LAK on r²SCAN geometries gives an O atom (bonded to 2 In and 2 Ga; to 2 In and 1 Ga without the defect; 3.30 Å from the defect) at interstitial H (charge +1; as a hydroxyl; nearest metals Zn at 2.3 Å, Ga at 2.4 Å, In at 2.6 Å, Ga at 3.0 Å and In at 3.0 Å) in amorphous indium gallium zinc oxide with an atomic ratio of In:Ga:Zn = 3:2:1 (remark: such values missed their lab check; a learned potential made the glass) a ¹⁷O quadrupolar coupling constant C_Q of -1.93 MHz. LAK on r²SCAN geometries predicts that an O atom (bonded to 3 Ga; 2.06 Å from the defect) at interstitial H (charge +1; as a hydroxyl; nearest metals Ga at 2.4 Å, Ga at 2.4 Å, Ga at 2.8 Å, Ga at 3.0 Å and Ga at 3.3 Å) in Ga2O3 in the amorphous state (remark: such values missed their lab check; a learned potential made the glass) has a ¹⁷O quadrupolar coupling constant C_Q of 5.14 MHz. LAK on r²SCAN geometries gives an O atom (bonded to 2 In and 1 Ga; 3.90 Å from the defect) at an O vacancy (charge +2; the missing O was bonded to 4 In; nearest metals In at 2.2 Å, In at 2.4 Å, In at 2.6 Å, In at 2.7 Å and In at 3.5 Å) in amorphous In-Ga oxide (In:Ga = 2:1) (remark: such values missed their lab check; a learned potential made the glass; the sign means little, as η is near 1) a ¹⁷O quadrupolar coupling constant C_Q of 3.62 MHz. HSE06 on r²SCAN geometries gives an O atom (neighbours Ga at 1.93 Å (which has 3 O), Zn at 1.98 Å (4 O), Zn at 2.02 Å (4 O), Zn at 2.05 Å (4 O); 3.9 Å from the defect) at an O vacancy holding one H (charge -1; as H on metal; the missing O was bonded to 1 Ga and 3 Zn; nearest metals Ga at 1.8 Å, Zn at 2.0 Å, Zn at 2.0 Å, Zn at 2.6 Å and In at 3.3 Å) in amorphous indium gallium zinc oxide with an atomic ratio of In:Ga:Zn = 1:3:6 (remark: such values missed their lab check; a learned potential made the glass; it may ionize in a larger cell; metals trap two of the electrons, and in HSE06 such forms are almost never as stable as charge +1) a ¹⁷O quadrupolar coupling constant C_Q of 1.69 MHz and an asymmetry parameter η of the electric field gradient tensor of 0.61. r²SCAN gives an O atom (bonded to 2 Ga and 1 Zn; 2.88 Å from the defect) at an O vacancy with two H 2.7 and 4.2 Å away (charge +2; as one H on metal and a hydroxyl; the missing O was bonded to 3 Ga; the metals nearest to the vacant site are Ga at 2.0 Å, Ga at 2.1 Å, Ga at 2.4 Å, Ga at 2.8 Å and Ga at 3.4 Å) in amorphous Ga-Zn oxide (Ga:Zn = 5:1) (remark: such values missed their lab check; a learned potential made the glass; the sign means little, as η is near 1) a ¹⁷O quadrupolar coupling constant C_Q of -4.55 MHz and an asymmetry parameter η of the electric field gradient tensor of 0.95. LAK on r²SCAN geometries gives an O atom (bonded to 3 In and 1 Zn; to 3 In without the defect; 3.39 Å from the defect) at interstitial H (charge +1; as a hydroxyl; nearest metals In at 2.6 Å, Ga at 2.7 Å, In at 2.7 Å, In at 2.8 Å and In at 2.8 Å) in amorphous indium gallium zinc oxide with an atomic ratio of In:Ga:Zn = 3:1:1 (remark: such values missed their lab check; a learned potential made the glass) a ¹⁷O quadrupolar coupling constant C_Q of -2.54 MHz. HSE06 on r²SCAN geometries gives an O atom (bonded to 2 In and 1 Ga; 3.53 Å from the defect) at two interstitial H from a split H2 (charge 0; as one H on metal and a hydroxyl; the metals nearest to either H are In at 1.9 Å, Zn at 2.4 Å, Zn at 2.4 Å, Zn at 2.5 Å and Zn at 2.5 Å) in amorphous In-Ga-Zn oxide (In:Ga:Zn = 2:1:2) (remark: such values missed their lab check; a learned potential made the glass) a ¹⁷O quadrupolar coupling constant C_Q of 6.10 MHz. r²SCAN predicts that an O atom (bonded to 3 Ga; 3.44 Å from the defect) at an O vacancy (charge +2; the missing O was bonded to 2 In and 2 Ga; nearest metals Ga at 1.7 Å, Ga at 2.2 Å, In at 2.5 Å, In at 2.9 Å and Ga at 3.1 Å) in a-InGaO (In:Ga = 1:5) (remark: such values missed their lab check; a learned potential made the glass; includes a lasting rearrangement of the glass) has a ¹⁷O quadrupolar coupling constant C_Q of 6.01 MHz and an asymmetry parameter η of the electric field gradient tensor of 0.13. LAK on r²SCAN geometries gives an O atom (bonded to 1 In, 1 Ga and 1 Zn; 3.48 Å from the defect) at an O vacancy holding one H (charge -1; as H on metal; the missing O was bonded to 3 In; nearest metals In at 1.9 Å, In at 2.2 Å, In at 2.2 Å, Zn at 3.5 Å and Zn at 3.5 Å) in amorphous indium gallium zinc oxide with an atomic ratio of In:Ga:Zn = 3:1:2 (remark: such values missed their lab check; a learned potential made the glass; it may ionize in a larger cell; metals trap two of the electrons, and in HSE06 such forms are almost never as stable as charge +1; includes a lasting rearrangement of the glass) a ¹⁷O quadrupolar coupling constant C_Q of 4.94 MHz. r²SCAN with semicore states gives an O atom (bonded to 2 Ga and 2 Zn at 1.88 to 2.37 Å) in amorphous Ga-Zn oxide (Ga:Zn = 2:1) (defect-free, quenched sample 5) (remark: such values missed their lab check; a learned potential made the glass) a ¹⁷O quadrupolar coupling constant C_Q of 5.92 MHz. LAK on r²SCAN geometries gives an O atom (bonded to 4 Zn; 2.68 Å from the defect) at an O vacancy holding one H (charge -1; as H on metal; the missing O was bonded to 1 Ga and 3 Zn; nearest metals Zn at 1.3 Å, Ga at 1.7 Å, Zn at 2.0 Å, Zn at 2.1 Å and Zn at 3.2 Å) in a-GaZnO (Ga:Zn = 1:2) (remark: such values missed their lab check; a learned potential made the glass; it may ionize in a larger cell; metals trap two of the electrons, and in HSE06 such forms are almost never as stable as charge +1) a ¹⁷O quadrupolar coupling constant C_Q of 3.16 MHz. HSE06 on r²SCAN geometries gives an O atom (bonded to 1 In, 1 Ga and 2 Zn; 3.04 Å from the defect) at an O vacancy with one H 3.9 Å away (charge -1; as H on metal; the missing O was bonded to 1 Ga and 3 Zn; the metals nearest to the vacant site are Ga at 1.6 Å, Zn at 1.6 Å, Ga at 2.0 Å, Ga at 3.2 Å and Ga at 3.3 Å) in amorphous indium gallium zinc oxide with an atomic ratio of In:Ga:Zn = 1:3:2 (remark: such values missed their lab check; a learned potential made the glass; it may ionize in a larger cell; metals trap two of the electrons, and in HSE06 such forms are almost never as stable as charge +1) a ¹⁷O quadrupolar coupling constant C_Q of -3.00 MHz. LAK on r²SCAN geometries gives an O atom (bonded to 3 Ga; 3.69 Å from the defect) at an O vacancy holding one H (charge +1; as H on metal; the missing O was bonded to 2 Ga and 1 Zn; nearest metals Ga at 1.7 Å, Ga at 2.2 Å, Zn at 2.7 Å, Ga at 2.9 Å and Ga at 3.5 Å) in amorphous indium gallium zinc oxide with an atomic ratio of In:Ga:Zn = 1:4:1 (remark: such values missed their lab check; a learned potential made the glass) a ¹⁷O quadrupolar coupling constant C_Q of 5.05 MHz. LAK on r²SCAN geometries predicts that an O atom (bonded to 3 In; 2.95 Å from the defect) at an O vacancy (charge 0; the missing O was bonded to 1 In and 2 Ga; nearest metals In at 1.3 Å, Ga at 1.6 Å, In at 3.5 Å, Ga at 3.5 Å and Ga at 3.5 Å) in a-InGaO (In:Ga = 1:1) (remark: such values missed their lab check; a learned potential made the glass; includes a lasting rearrangement of the glass) has a ¹⁷O quadrupolar coupling constant C_Q of 4.29 MHz. LAK on r²SCAN geometries predicts that an O atom (bonded to 2 In and 2 Zn; 3.60 Å from the defect) at interstitial H (charge +1; as a hydroxyl; nearest metals Ga at 2.6 Å, In at 2.7 Å, In at 2.8 Å, In at 2.9 Å and Zn at 3.3 Å) in amorphous indium gallium zinc oxide with an atomic ratio of In:Ga:Zn = 5:1:6 (remark: such values missed their lab check; a learned potential made the glass; the sign means little, as η is near 1) has a ¹⁷O quadrupolar coupling constant C_Q of -2.58 MHz. LAK on r²SCAN geometries gives an O atom (bonded to 2 Ga and 1 Zn at 1.82 to 1.96 Å) (the lower in coupling of 2 such) in a-GaZnO (Ga:Zn = 1:1) (quenched sample no. 4, free of defects) (remark: such values missed their lab check; a learned potential made the glass) a ¹⁷O quadrupolar coupling constant C_Q of 5.32 MHz.